At the r2SCAN level, a freestanding [100]-oriented nanowire, 1.32 nm in diameter, of ScAl (Pm-3m) (24-atom Al₁₂Sc₁₂ repeat unit) (remark: this method missed its lab check on elements' work functions; magnetic here, unlike the bulk, perhaps spuriously) shows a WF of 3.61 eV.
At the PBEsol on rescaled r2SCAN geometries level, a free-standing 1.54 nm diameter [110] nanowire of Nb (Im-3m) (48 atoms per repeat) (remark: this method missed its lab check on elements' work functions) shows a WF of 3.87 eV.
At the rev-vdW-DF2 level, surface-bound CH₃C on the (100) facet of rhodium (1.16 nm² surface supercell) (remark: a forced packing, past saturation) shows an electron work function at a surface coverage of 11.2 nm⁻² of 3.14 eV, an average net Bader charge on each adsorbate at 11.2 nm^-2 of -0.31 e, an electron work function at a surface coverage of 12.0 nm⁻² of 3.00 eV and an average net Bader charge on each adsorbate at 12.0 nm^-2 of -0.30 e.
At the PBEsol on rescaled r2SCAN geometries level, a freestanding 1.3-nm-thick (110)-oriented thin film of scandium trialuminide (Pm-3m) (9 atomic layers thick, Al-terminated top and bottom, top side covered with 4.2 ordered O adatoms per nm²) (remark: this method missed its lab check on elements' work functions) shows a work function Φ averaged over both faces of 4.05 eV.